{"formula": "HfZr3N", "sg": "Pm-3m", "xc": "PBEsol", "remark": "doubtful: two programs disagree under PBEsol", "electron-phonon resistivity at 300 K [uOhm cm]": 25.6}
{"formula": "CaIn2S3O", "sg": "Cm", "xc": "PBEsol", "Hill-averaged shear modulus GH [GPa]": 31.29, "Young's modulus (Voigt–Reuss–Hill average) [GPa]": 79.61, "ν (Hill average)": 0.272, "longitudinal wave speed cL in a polycrystal [km s⁻¹]": 4.793, "shear sound speed (polycrystalline) [km s⁻¹]": 2.683}
{"formula": "monoclinic InGaS2Te", "sg": "Cc, No. 9", "xc": "r²SCAN+D3(BJ)", "electron band mass [m₀]": 0.27}
{"formula": "SnSi5", "sg": "I-4m2", "case": "+3.6% uniaxial strain along [110]", "xc": "GFN1-xTB (tight binding)", "volume per atom [A^3/atom]": 23.7}
{"formula": "trigonal Pt3Au2Cu", "sg": "P-3m1, No. 164", "case": "-1% uniaxial strain along [1-100]", "xc": "EAM (force field)", "volume per atom [A^3/atom]": 15.0}
{"formula": "tetragonal SrMnCoP2", "sg": "I-4m2, No. 119", "xc": "PBEsol", "formation energy from the elements [eV atom⁻¹]": -0.92}
{"formula": "orthorhombic ZrTaO4F", "sg": "P222_1, No. 17", "xc": "PBEsol", "Hill-averaged shear modulus GH [GPa]": 70.12, "Young's modulus (Voigt–Reuss–Hill average) [GPa]": 184.3, "highest zone-center phonon frequency of the computed cell [cm^-1]": 904.1, "ν (Hill average)": 0.314, "longitudinal wave speed cL in a polycrystal [km s⁻¹]": 6.355, "shear sound speed (polycrystalline) [km s⁻¹]": 3.308}
{"formula": "Mg3MoP4", "sg": "Pmn21", "case": "+0.5% uniaxial strain along [100]", "xc": "PET-OMAD-S (machine-learned potential)", "strain energy [meV/atom]": 0.047, "uniaxial stress σ (positive in tension) [GPa]": 0.133}
{"formula": "InGaAlAs3", "sg": "Cc", "xc": "MACE-MPA-0 (machine-learned potential)", "Debye temperature (elastic) [K]": 268.5}
{"formula": "trigonal WSn3S6Te2", "sg": "P3m1, No. 156", "xc": "PBEsol+SOC", "density of states within about 0.4 eV of the Fermi energy [states/eV per atom]": 0.226}
{"formula": "monoclinic Cs5H3F2", "sg": "C2/m, No. 12", "xc": "r²SCAN+D4", "volume per atom [A^3/atom]": 29.3}
{"formula": "rhombohedral ordered Ga0.4Al0.6As", "sg": "R3m, No. 160", "xc": "TPSS", "electron band mass [m₀]": 0.08}
{"formula": "GaSi5", "sg": "P-3m1", "xc": "PBEsol", "remark": "without LO-TO splitting", "ω_max(Γ) [cm^-1]": 297}
{"formula": "2-MnP4", "sg": "P-1", "xc": "mBJ", "calculated smallest valence-to-conduction band gap at the same k-point [eV]": 1.005, "experimental value": "MnP4 (monoclinic 8-layer (8L), C2/c): band gap 0.28 eV (single crystal, thermal gap, twice the resistivity activation energy, resistivity vs temperature)"}
{"formula": "trigonal SrCoO6Br", "sg": "P312, No. 149", "xc": "r2SCAN", "remark": "doubtful", "mh* (harmonic average over directions) [m₀]": 5.323}
{"formula": "orthorhombic Fe4BiAs", "sg": "Imma, No. 74", "xc": "optB88-vdW", "density of states within about 0.4 eV of the Fermi energy [states/eV per atom]": 0.798, "electron spin polarization in an energy window around EF [%]": -28.04, "largest single-site spin moment (m_max) [μB]": 2.655}